r²SCAN predicts that Ag₂GeSSe₂ (Cmc2₁) (-2.4% (001) biaxial strain) has an E_strained − E_unstrained of 7.013 meV atom⁻¹ and an average in-plane stress (tensile positive) of -1.889 GPa.